First-principles data

Calculations on AgScZn4 (P63mc, no. 186) with LDA yield a density of states within about 0.4 eV of the Fermi level of 0.525 states/eV per atom.

Calculations on the (11-20) surface of Ca2LaBiO6 (R-3) (12.0 Å film) with HSE yield a calculated smallest direct gap of 3.321 eV.

Calculations on Bi3Sb3O3AsS5 (Cmm2) (middle pair) with r²SCAN+D3(BJ) yield a calculated gap between filled and empty levels of 0.000 eV.

Calculations on In2RuY6 (P31m, no. 157) with HISS (remark: doubtful: the cell's symmetry or starting geometry may have kept it from a lower structure) yield a density of states within about 0.4 eV of the Fermi level of 0.818 states/eV per atom.

Calculations on Mn_Ti (site 1 of 2) in C4TaTi3 (Cmmm, no. 65) (1-in-12 replacement) with vdW-DF2 yield a density of states within about 0.4 eV of the Fermi level of 0.268 states/eV per atom, a spin polarisation near the Fermi level of -10.92 %, a net spin moment of the cell of 1.955 μB and a largest spin moment on one atom of 1.965 μB.

With GGA-PBEsol, we obtain for a (110) film of MnAu2Zn (about 9 Å thick, with Pd for the outermost Au) a net moment of 1.05 μB per atom.

Calculations on an ultrathin sheet of ordered In0.5Ga0.5Se0.5Te0.5 (P63mc, no. 186) (N = 2 layers) with rVV10 (remark: doubtful) yield an electron affinity of 5.01 eV.

Calculations on Ni3Cu7 (C2/m) with GGA-PBEsol (remark: without LO-TO splitting) yield a top optical phonon of 280 cm⁻¹.